DFT results

[r2SCAN meta-GGA] Ba2TiSnO6 in Pmm2, no. 25: calculated max. energy gap near EF = 2.704 eV, calculated ε(lowest unoccupied) − ε(highest occupied) = 2.704 eV
[PET-OMat-S (machine-learned potential)] La2RuZn4 in P4/nmm, no. 129: volume per atom = 20.3 Å3/atom
[r2SCAN meta-GGA] (11-20) ScZrP2 surface in R-3m, no. 166, 3.7 Å film (remark: doubtful): near-Fermi-level density of states (DOS, window half-width ≈ 0.2 eV) = 0.490 states/eV per atom
[DFT (PBEsol)] (110) Pt3Ni2Au surface in P4/mmm, no. 123, 3.9 Å film: near-Fermi-level density of states (DOS, window half-width ≈ 0.2 eV) = 1.510 states/eV per atom, spin polarization P close to the Fermi level = -49.56 %, largest atomic spin magnetic moment = 0.859 μB
[HSE06 hybrid DFT] (11-20) Ti4CP2N surface in P-3m1, no. 164, 4.7 Å film: near-Fermi-level density of states (DOS, window half-width ≈ 0.2 eV) = 0.265 states/eV per atom
[r2SCAN meta-GGA] TiMo2NbSe8 in Pmm2, Te substituting for Se (next to 1 Mo and 2 Ti), 1 in 16: near-Fermi-level density of states (DOS, window half-width ≈ 0.4 eV) = 0.569 states/eV per atom
[MS-PBEl] PtPd2Au in R-3m, no. 166: near-Fermi-level density of states (DOS, window half-width ≈ 0.2 eV) = 1.435 states/eV per atom, average vF = 3.154 10⁵ m/s
[DFT (PBEsol)] Ge3C2 in Imm2, no. 44: near-Fermi-level density of states (DOS, window half-width ≈ 0.2 eV) = 0.084 states/eV per atom
[SevenNet-l3i5 (machine-learned potential)] Ba2InTe4 in P2_1/m, no. 11, neutral Te_In, 28-atom cell, from the pure elements: formation enthalpy = 1.22 eV
[DFT (PBEsol)] Sr2LuBiO6 in C2/m, no. 12, neutral Bi_Sr, 30-atom cell, from the pure elements: formation enthalpy = 4.39 eV
[HSE06 hybrid DFT] (010) Sr2Pt2In surface in C2/c, no. 15, 11.9 Å film: calculated band-gap energy = 0.00 eV
[r2SCAN meta-GGA] LaIrSn in P31m, no. 157, As_Sn, 1 in 9: near-Fermi-level density of states (DOS, window half-width ≈ 0.4 eV) = 0.510 states/eV per atom
[HSE06 hybrid DFT] (11-20) InGa2B2Sb5 surface in R3m, no. 160, 4.1 Å film: EA = 3.78 eV
[HSE12] Hf3N4 in R-3m, (11-20) surface, 6.8 Å film: valence band maximum below the vacuum level = 4.44 eV
[HSE06 hybrid DFT] VNi2Ga in I4/mmm, no. 139, W_V, 1 in 8 (remark: doubtful: it relaxed to a cell whose proportions differ from the given one's by over 8%): near-Fermi-level density of states (DOS, window half-width ≈ 0.4 eV) = 0.440 states/eV per atom
[DFT (PBEsol)] Ta2AgAl3 in P6_3/mmc, no. 194, neutral Al_Ag, 36-atom cell: near-Fermi-level density of states (DOS, window half-width ≈ 0.4 eV) = 0.303 states/eV per atom